Calculations on the gas-phase reaction TaCl4(SMe) → TaCl4 + SMe with PBE0-D3(BJ) yield a Ta-L bond length in the reactant (L = leaving ligand, bound through S) of 2.342 Å, an overall Wiberg-Mayer bond order between the leaving ligand and the rest of the complex of 1.17, a relaxed stretching force constant of the bond being broken of 223 N/m, a q_Bader(LG), reactant (LG = leaving group) of -0.34 e and an electronic dissociation energy to frozen fragments of 343 kJ mol⁻¹.